According to r2SCAN ΔSCF on r2SCAN+rVV10 geometries, a Ge atom (in GeH3; bonded to 3 H, and to Pt of the surface) of the adsorbed product of the step GeH4 → GeH3* + H* on clean Pt(111) (adsorption density 0.94 nm⁻²) (remark: not checked against measurements; the program warned about the relaxation's electronic state; a 3p hole stands in for the 3d one; the product may have lower forms) has a core-level Ge 3d5/2 binding-energy shift (relative to Ge bonded to 4 H in gaseous GeH4, after adding the adsorbate-free surface's work function) of -2.26 eV, an initial-state part of the Ge 3d5/2 shift (relative to Ge bonded to 4 H in gaseous GeH4, after adding the adsorbate-free surface's work function) of 0.76 eV and a final-state (screening) part of the Ge 3d5/2 shift (relative to Ge bonded to 4 H in gaseous GeH4, after adding the adsorbate-free surface's work function) of -3.02 eV.
According to DFT-PBEsol, Mn diffusion along the Σ5 (310)[001] symmetric tilt grain boundary in fcc Cu (remark: the same calculation in r2SCAN missed its lab check) has a segregation energy from its most stable site in bulk Cu (negative if bound) of -0.39 eV.
At the r2SCAN+rVV10 level, MoCl$_5$ on the bare In$_{0.5}$Ga$_{0.5}$As(110) surface (intact molecule, surface coverage 0.69 nm^-2) (remark: partly dissociated, with a bond stretched by over 18%; the alloy is an ordered stand-in) shows a shortest bond from adsorbate Cl to surface In of 2.68 Å, a shortest bond from adsorbate Mo to surface As of 2.54 Å, a shortest bond from adsorbate Cl to surface Ga of 2.35 Å and a largest change in Mo-Cl bond length on adsorption of 0.421 Å.
According to rev-vdW-DF2 on r2SCAN+rVV10 geometries, the reaction Si-Si + NH3 → Si-NH2 + H-Si of one molecule with one Si-Si bond in amorphous hydrogenated silicon-rich nitride (SiN:H) with 13 atomic percent hydrogen (simulation cell Si$_{52}$N$_{56}$H$_{16}$) (at one 2.37 Å bond picked as typical, with the attacked Si bonded to 2 N and 2 Si, and the leaving Si to 1 H, 2 N and 1 Si at angles of 100°, 114° and 119° to the bond) (remark: the same calculation in r2SCAN+rVV10 missed its lab check on reaction energies; the glass is a bond-switching model; other bonds change too) has a reaction energy (from the free gas and the empty glass, negative if favourable) of 0.85 eV.
According to rev-vdW-DF2, BH$_2$ adsorbed on the Mo(321) surface precovered with 6.3 × 10^14 Br atoms/cm² (1.11 nm² surface supercell) has a net Bader charge on the adsorbate of -0.72 e, a work function change on adsorption of 0.14 eV and a highest harmonic wavenumber of the adsorbate of 1993 cm-1.
According to DD-PBE0 on HSE06 geometries, a C$_\text{Si}$-Ti$_\text{Si}$ pair in β-silicon nitride (charge state +1, total spin 1/2, approximate point group C1) has a net spin on all the C atoms of 0.00 electrons, a net spin on all the N atoms of 0.98 electrons, a net spin on all the Si atoms of 0.02 electrons and a net spin on all the Ti atoms of 0.00 electrons.
At the r2SCAN-D4/SMD//B3LYP-D4 level, H$_3$PO$_4$-induced splitting of Ti(OH)$_3$-OTi(OH)$_3$ (TiO$_2$ model cluster) at its Ti–O bond under aqueous conditions (1 extra explicit water, etchant concentration 1 mol dm⁻³, route on which the metal binds the new group first) (remark: this method missed its lab check; rough, as its top isn't a saddle; B3LYP-D4 and ωB97M-V disagree, so the saddle may be misplaced; the metal has fewer neighbors than in many solids, so may react far more easily than its film; the metal may hold too few waters; ωB97M-V's barriers on metals are below measured ones; forms with a further bridge, which can be much lower, were left out) shows a Gibbs energy barrier at 25 °C (largest rise from the reactants or any minimum reached first) of 47.0 kJ/mol and a log10 of the Eyring rate per bond in s⁻¹ (25 °C, 1 mol/L of etchant) of 4.6.
At the PBEsol on r2SCAN geometries level, gallium in place of an ruthenium atom in amorphous Ru$_{80}$P$_{20}$ (sample mean, one value per site) (remark: not checked against measurements; a learned potential made the glass; some hops end in hardly any well; sites were chosen for an easy hop of the host's atom) shows a barrier to hop into a neighbouring Ru vacancy of 0.34 eV.
At the harmonic transition-state theory on rev-vdW-DF2 level, Ru(CO)$_4$(ads) → Ru(CO)$_3$(ads) + CO(ads) on the Al-terminated (100) surface of RuAl at a CH$_3$ precoverage of 5.6 nm⁻² (1.07 nm² surface supercell) (remark: this method missed its lab check on clean surfaces' barriers; the layer rearranges into a higher form than its reference, and a lower one may exist; may be too fast, as any rise to the separated fragments isn't counted) shows a log10 of the forward rate constant in s⁻¹ (200 °C) of 11.7, a log10 of the forward rate constant in s⁻¹ (300 °C) of 11.9, a log10 of the forward rate constant in s⁻¹ (400 °C) of 12.0 and a log10 of the reaction probability per collision from the gas (300 °C, if the layer doesn't block it) of 0.0.
According to HSE06 on r2SCAN geometries, an H atom (neighbours In at 1.83 Å (which has 5 O), In at 2.29 Å (5 O); nearest O at 2.57 and 2.58 Å) at interstitial H (charge -1; as H on metal; nearest metals In at 1.8 Å, In at 2.3 Å, In at 2.7 Å, In at 3.0 Å and Ga at 3.2 Å) in amorphous In-Ga-Zn oxide (In:Ga:Zn = 3:1:1) (remark: such values missed their lab check, which had only other elements; a learned potential made the glass; usually not the lowest form at this charge) has a quadrupole coupling C_Q of ²H of 0.043 MHz and a field-gradient asymmetry η of 0.35.
According to HSE06 on r2SCAN geometries, a Zn atom (bonded to 4 O; 3.41 Å from the defect) at an O vacancy (charge +2; the missing O was bonded to 1 In and 3 Zn; nearest metals Zn at 2.4 Å, Zn at 2.5 Å, Zn at 2.7 Å, Zn at 3.1 Å and In at 3.1 Å) in amorphous oxide of In and Zn in the atomic ratio 1:5 (remark: such values missed their lab check; a learned potential made the glass; includes a lasting rearrangement of the glass) has a quadrupole coupling C_Q of ⁶⁷Zn of 16.2 MHz.
According to HSE06 on r2SCAN geometries, an O atom (bonded to 3 In and 1 Zn; to 3 In without the defect; 2.61 Å from the defect) at interstitial H (charge -1; as a hydroxyl; nearest metals Zn at 2.4 Å, Zn at 2.5 Å, In at 2.9 Å, Zn at 3.0 Å and In at 3.1 Å) in amorphous oxide of In and Zn in the atomic ratio 1:2 (remark: such values missed their lab check; a learned potential made the glass; it may ionize in a larger cell; metals trap two of the electrons, and in HSE06 such forms are almost never as stable as charge +1; includes a lasting rearrangement of the glass; the sign means little, as η is near 1) has a quadrupole coupling C_Q of ¹⁷O of -4.06 MHz.
At the HSE06 ΔSCF on r2SCAN geometries level, a Ga$_\text{Al}$-Zr$_\text{Al}$ pair in α-aluminum oxide (charge +1, atom: Ga with 6 O at 1.88 to 2.10 Å, part of the defect) (remark: such values missed their lab check, which had only other elements) shows a core-level Ga 2p binding-energy shift (relative to Ga on Al's site at charge 0) of 0.53 eV.
According to r2SCAN+rVV10, V_O near the m-HfO$_2$(001)/a-SiO$_2$ interface (6.0 Å into the amorphous SiO2 from interface 1, total charge 0, reaction: Si-Si + NH3 → Si-NH2 + H-Si) (remark: one path at one site in one model; not checked against measurements) has a forward barrier of 1.84 eV, a reverse barrier of 2.22 eV and a reaction energy (final less initial state) of -0.38 eV.
At the PBEsol on rescaled r2SCAN geometries level, the Mn-C pair (Mn on Al's site and C off-centre on a vacant Ni site) in NiAl [Pm-3m] (CsCl type structure, 108-site supercell) (remark: not checked against measurements; the lone C has another site of nearly the same energy; may include binding to the vacancy beside C) shows a binding energy (of the most stable configuration found, positive if they attract) of 0.831 eV.
According to harmonic transition-state theory on optB88-vdW//rev-vdW-DF2, the reaction PtCl2(CO)2* → PtCl(CO)2* + Cl* on Si-terminated PtSi(011) (axes b < a < c) precovered with 15.8 Si per nm² (1.58 nm² cell) (remark: the same calculation in rev-vdW-DF2 missed its lab check on clean surfaces' barriers; the surface itself rearranges; an adsorbed state may be short-lived; the barrier may be too high, as the path starts above the reactants' lowest state; the saddle has no imaginary mode on a rigid slab; the search may have missed a lower arrangement of the layer; the saddle is mainly another motion than the bond's breaking; may be too fast, as any rise to the separated fragments isn't counted) has a log10 of the forward rate constant in s⁻¹ (200 °C) of 9.9, a log10 of the forward rate constant in s⁻¹ (300 °C) of 10.5 and a log10 of the forward rate constant in s⁻¹ (400 °C) of 11.0.
At the rev-vdW-DF2//r2SCAN+rVV10 level, a neutral B atom on Ga's site in clean GaSb(110) (1.58 nm² cell) (remark: r2SCAN+rVV10 missed its lab check) shows a segregation energy from the sixth atomic layer to the top atomic layer (negative if favourable) of 0.11 eV, a segregation energy from the sixth atomic layer to the second atomic layer (negative if favourable) of -0.04 eV, a segregation energy from the sixth atomic layer to the third atomic layer (negative if favourable) of -0.08 eV and a segregation energy from the sixth atomic layer to the fourth atomic layer (negative if favourable) of -0.01 eV.
At the rev-vdW-DF2 level, the band of the antisymmetric deformation of SiH3 bonded to O (the lower in wavenumber of 2 such; one mode per cell) at the reacting site before the step O-SiH3* + H2O → O-SiH2(OH)* + H2 (earlier: SiH3(NiPr2) binds at O-H and loses NiPr2 as HNiPr2) on a-InGaZnO$_4$ (6.9 OH/nm²) (1.2 nm² supercell) (remark: not checked against measurements; one small patch, and a learned potential made the glass) shows an infrared intensity (per cell, field normal to the surface) of 3.0 km/mol.
At the r2SCAN+rVV10 level, the GaSe-type Ga$_2$SSe bilayer (upper layer Se-Ga-Ga-S, lower layer S-Ga-Ga-Se, from the bottom) sliding from AbbA BccB to AbbA CaaC stacking (stacking sequence read from the bottom up, capital letters denote anions) (remark: not checked against measurements) shows a sliding barrier per area of 1.049 meV/Å², a 2D elastic constant C11 of one layer of 88.6 N/m and a 2D elastic constant C12 of one layer of 21.9 N/m.
According to DD-PBE0 on HSE06 geometries, the Pd$_\text{Zr}$ defect in monoclinic zirconium dioxide [P2$_1$/c, no. 14] (charge +2, spin 1, about C1 symmetry, nucleus: Zr with 7 O at 2.03 to 2.33 Å, 2.33 Å from the atom with the most spin) (remark: not checked against measurements; a lower, rearranged state exists) has a quadrupole coupling eQVzz/h of ⁹¹Zr of -48.2 MHz.
According to ωB97X-D3(BJ), the gas-phase reaction Sc(CH$_3$O)$_2$Br + CH$_3$OH → Sc(CH$_3$O)$_3$ + HBr has a Sc-Br distance (reacting bond in the first reactant) of 2.49 Å, a Sc-Br Mayer bond order (reacting bond in the first reactant) of 0.92, a Hirshfeld charge on the Sc in the first reactant of 0.76 e, a H-O distance (reacting bond in the second reactant) of 0.96 Å and a H-O Mayer bond order (reacting bond in the second reactant) of 0.98.
At the rev-vdW-DF2//r2SCAN+rVV10 level, the ligand transfer F* + Ga(NMe2)3 → NMe2* + GaF(NMe2)2, which hands NMe2 to a top In atom (originally bonded to 3 O and 3 F) on fluorine-terminated bixbyite-type In$_2$O$_3$(111) with a F surface density of 3.4 nm⁻² (surface unit cell of 1.78 nm²) (remark: not checked against measurements; the reagent may bind far more strongly at the surface's O) shows an adsorption energy before reaction (negative if bound) of -2.45 eV.
At the HSE06 ΔSCF on r2SCAN+rVV10 geometries level, an O atom (bonded to Ru; one of 2 alike) of intact adsorbed RuO4 on hydroxylated ($\bar{1}$11) surface of monoclinic HfO$_2$ (2.3 terminal OH/nm², 2.3 bridging OH/nm², 2.3 H$_2$O/nm²) (adsorption density 0.76 nm⁻²) (remark: its lab check passed, but had no case like this; a bond of the surface opens; less sure, as electrons probably drifted into a level that the hole pulls down) shows a core-level O 1s binding energy (from the vacuum level of the adsorbate-free surface, calibrated to one measured line) of 536.24 eV and a core-level O 1s binding-energy shift (relative to the substrate's own line) of 1.51 eV.
At the DFT-HSE06 level, the B$_\text{N}$ defect in cubic boron nitride [F$\bar{4}$3m, no. 216] (charge 0, spin 1, about Cs symmetry, nucleus: B with 3 N at 1.53 to 1.57 Å and 1 B at 1.66 Å, 1.66 Å from the atom with the most spin) (remark: the ground state is unsure; in a test radical the isotropic part was over 25% off the all-electron value) shows a principal ¹¹B hyperfine value (smallest in size) of 20.3 MHz, a principal ¹¹B hyperfine value (middle in size) of 20.5 MHz, a principal ¹¹B hyperfine value (largest in size) of 46.0 MHz and a core-polarization part of the isotropic ¹¹B hyperfine coupling of -7.52 MHz.